Calculated properties

Crystal; Space group; System; Method; Remark; Result
gaseous Hf(nPr)(OMe)3; -; -; PBE0-D3(BJ); -; "central-atom-to-ligand Hf-C distance 2.223 angstrom; central-atom-to-ligand Hf-O distance 1.911 angstrom; partial charge on the central Hf from IAO population analysis 1.52 e; QTAIM charge on the central Hf 2.56 e"
free-standing (01-11) film of 6 cation layers cut from hexagonal (P-3m1) La2O3; -; indices based on a 3.9 × 3.9 × 6.1 Å unit cell, 2×1 supercell, coverage of 5 HF per 55 Å² on each side; r2SCAN+rVV10; not checked against measurements; "mean cation Bader charge QB in cation layer 1 from the surface, averaged over the upper and lower faces 2.21 e; mean cation Bader charge QB in cation layer 2 from the surface, averaged over the upper and lower faces 2.12 e; mean cation Bader charge QB in cation layer 3 from the surface, averaged over the upper and lower faces 2.09 e"
gas-phase reaction SiH3(NMe2) → SiH(NMe2) + H2; -; -; r2SCAN-D4//PBE0-D3(BJ); -; reaction enthalpy at 298 K 155.9 kJ mol⁻¹
Ru; P6_3/mmc; aluminum atoms randomly occupying ruthenium lattice sites, concentration of 6.2 per 100 host sites; PBEsol; -; "typical dNN(Al–Al) 3.57 angstrom; typical dNN(Al→Ru) 2.63 angstrom; typical dNN(Ru–Ru) 2.60 angstrom"
a single Ni adatom on bare GaN(10-10); -; -; HSE06+D3(BJ)//r2SCAN+rVV10; "the same calculation in r2SCAN+rVV10 missed its lab check on metal adatoms; functionals disagree on its spin"; E_ads (vs. isolated atom, negative = bound) -2.474 eV
Sm-substituted polar orthorhombic Hf0.5Zr0.5O2 with Sm on 18.8% of cation sites and 4.69% of the O sites vacant to compensate it; -; no applied stress, one SQS realization with cell contents Hf13Zr13Sm6O61; HSE06; "not checked against measurements; the polar phase is strongly distorted; a more distorted form of the stress-free polar phase is lower"; "a-axis lattice parameter 5.277 angstrom; lattice parameter b 5.157 angstrom; c lattice parameter 5.171 angstrom"
SiHBr2(a) → SiBr2(a) + H(a) on the Mo(111) facet; -; -; RPBE//rev-vdW-DF2; "the path may rise further; only an estimate, as no saddle converged; further bonds break past the saddle"; forward activation barrier from the adsorbed reactant 0.26 eV
alpha-quartz SiO2; P3_221; gallium-on-silicon substitution, charge 0, spin 1/2, about C1 symmetry, nucleus: Si with 4 O at 1.60 to 1.63 Å, 3.53 Å from the atom with the most spin; DD-PBE0 on HSE06 geometries; HSE06, which gave the structure, may spread the hole too far; integrated spin magnetization in the atom's Voronoi volume 0.000 electrons
pseudomorphic Ir/ML-MoS2, where ML denotes a single layer of MoS2; -; 3 ML film; r2SCAN+rVV10; -; "workfunction 4.97 eV; min. distance, first deposited layer to substrate sulfur atoms 2.27 angstrom; net Bader charge per atom of the first layer 0.02 e; layer-resolved Hirshfeld spin moment per atom of the top layer, absolute value 1.07 μB; d-band center (εd) of the topmost layer relative to EF -1.88 eV"
3C-SiC; F-43m; interstitial Cl, charge +1, no free-carrier scattering, 1e20 defects/cm³, 300 K, relaxation-time approximation; HSE06 (partly with r2SCAN force constants) + T-matrix and Boltzmann transport; "the same calculation in r2SCAN missed its lab check on dopants that give free carriers; the defect's scattering is probably a little low; may not be converged in the phonon mesh; from a small supercell, whose images affect the defect strongly"; "phonon frequency at 50% cumulative lattice thermal conductivity 2.3 THz; mean free path below which phonons carry 50% of the heat 2300 nm"
Al3Lu; Pm-3m; 0.2 atomic percent excess aluminum; PBEsol + dilute-defect thermodynamics; the same calculation in r2SCAN missed its lab check on diffusion in compounds; "sum of effective vacancy formation energy and migration energy for diffusion via Al vacancies at 300 °C 2.66 eV; total effective activation energy Q for diffusion by the Lu antisite/vacancy defect pair at 300 °C, sum of formation and migration terms 6.39 eV; Arrhenius activation energy of diffusion by Al interstitials at 300 °C, including defect formation and migration 1.80 eV"
(Mg, V) co-doped layered hexagonal AlN with 4.17% Mg and 2.08% V on the cation sites, layers held flat; -; no applied stress, one SQS realization with cell contents Al45Mg2VN48; r2SCAN+rVV10; the same calculation in HSE06 missed its lab check; calculated band gap (counting any defect levels) 0.75 eV
the gas-phase ion-pair formation e⁻ + Sb(iPr)Cl2 → Sb(iPr)Cl⁺ + Cl⁻ + e⁻; -; -; ωB97M-V//ωB97X-D3(BJ); not checked against measurements; Eth (thermochemical, 0 K) 7.57 eV
monoclinic Ga2O3; -; vanadium-on-gallium substitution, 4i lattice site, nearest-neighbour shell of 6 O atoms, mean separation 2.00 Å; HSE06; this method missed its lab check on levels; "zero-phonon line for hole capture in charge state 0 2.37 eV; lattice relaxation energy for hole capture by the 0 charge state 0.94 eV; mean phonon energy of the q → q + 1 hole-capture transition with q = 0 78 meV; S (Huang–Rhys, lower bound) for h⁺ capture at q = 0 12.1; classical activation energy for non-radiative capture of a hole by the defect with charge 0 0.54 eV; peak photon energy emitted if hole capture by the 0 charge state is radiative 1.43 eV"
a 6-atom Mo cluster on monolayer WSe2; -; lowest form found, unreacted with the surface; rev-vdW-DF2; the same calculation in r2SCAN+rVV10 missed its lab check; "energy released per atom when isolated adatoms aggregate into the cluster (positive if exothermic) 3.21 eV; dissociation energy for loss of one atom as an isolated adatom 4.32 eV; energy per atom relative to the bulk metal 2.70 eV; per-atom atomisation energy of the adsorbed cluster into gas-phase atoms, leaving the clean slab 4.06 eV; binding energy relative to separate adsorbed clusters of 3 and 3 atoms (positive if bound) 5.58 eV"
RuAl; Pm-3m; free-standing (100) slab, 1.94 nm thick,, 13 atomic layers, Al-terminated on both sides, T = 300 K, transport along [011]; PBEsol on rescaled r2SCAN geometries; not checked against measurements; "ballistic conductance normalised to width 25.9 G₀/nm; conductance per unit cross-section in the ballistic limit 1.04 ×10¹⁵ S/m²; Sharvin conductance per unit area relative to the bulk value 0.756; relative conductivity σ/σ_bulk (constant-τ approximation, same τ for both) 0.751"